Compound  System  Theory  Remark  Free-surface segregation energy from an interstitial site in bulk CuAl2 (negative if bound) (solute on the CuAl2 fracture surface) [eV]
interstitial F at the metastable form of the coincidence interface of Al-terminated θ-CuAl2(001) with N-terminated WC-type TaN(0001)  interfacial solute density of one atom per 1.08 nm², 3:15 surface cells in coincidence at 15°, TaN side strained by 0.1% and -3.7%  r2SCAN  not checked against measurements; an idealized interface, with no sites tried inside the TaN; the clean interface may be only metastable; a lower structure may exist; the fracture surfaces are metastable; a lower, rearranged form on a fracture surface isn't counted; the host has moments that may be an artifact; the conductor would break within itself first  -1.43